Calculated properties

Formula; Space group; System; Theory; Remark; Result
RuAgF6; R-3; neutral ruthenium vacancy, 32-atom cell; TASK; -; calculated energy gap between occupied and unoccupied states 0.000 eV
BaSrCuGe; R3m; (11-20) surface, 6.5 Å film; PBEsol; -; surface energy per unit area 0.6 J/m^2
BeZn4Se3Te2; Imm2; substitutional aluminum on the zinc site (site 2 of 4), 1 in 12; HSE06; -; "calculated maximum bandgap in the neighbourhood of the Fermi energy 1.908 eV; calculated energy gap between occupied and unoccupied states 0.000 eV"
(10-10) GdPt2In surface; P6_3/mmc; 11.8 Å film; HISS; doubtful: it includes the strain energy of another functional's geometry; surface energy per unit area 1.7 J/m^2
CdSe; Fm-3m; -; EV93; -; calculated energy gap between occupied and unoccupied states 0.000 eV
RhCu5; R32; (10-10) surface, 6.4 Å film; HSE06; doubtful: it includes the strain energy of another functional's geometry; surface energy per unit area 1.7 J/m^2
(100) Ni8SnAs2 surface; P-1; 12.3 Å film; PBEsol; -; DOS within ~0.2 eV of EF 0.710 states/eV per atom
CoNi3Cu4; P-4m2; substitutional platinum on the cobalt site, 1 in 4; r2SCAN; -; "DOS within ~0.4 eV of EF 0.829 states/eV per atom; spin polarisation in the vicinity of the Fermi level -56.27 %; net magnetic moment of the simulation cell (spin only) 11.41 μ_B; largest single-site spin moment (m_max) 2.002 μ_B"
B2 NiAl; Pm-3m; -; r2SCAN; -; DOS within ~0.4 eV of EF 0.427 states/eV per atom
MgZn2-type Na2Ba; -; neutral sodium vacancy (site 1 of 2), 36-atom cell, Ba-rich; PBEsol; -; E_form 0.6 eV
SrPtZn; P-6m2; (11-20) surface, 10.8 Å film; LDA; doubtful: it includes the strain energy of another functional's geometry; surface energy per unit area 1.0 J/m^2
Ca2Mg4Zn; -; (0001) film, about 15 Å thick (on the ordered crystal's own axes); r2SCAN; -; DOS within ~0.2 eV of EF 0.673 states/eV per atom
In2Te; Cmcm; (100) surface, 8.7 Å film; PBEsol; doubtful; E_vac − EF 4.1 eV
Ba2AgIn2; C2/m; substitutional magnesium on the indium site (3-fold site), 1 in 12; r2SCAN; -; DOS within ~0.4 eV of EF 0.551 states/eV per atom
ScAuIn; P-62m; -; PBEsol; -; lowest Γ-point phonon frequency excluding acoustic modes (imaginary reported as negative) 66.15 1/cm
Zr2TiS6; -; 2D form; HSE06; -; "calculated maximum bandgap in the neighbourhood of the Fermi energy 1.619 eV; calculated energy gap between occupied and unoccupied states 1.619 eV"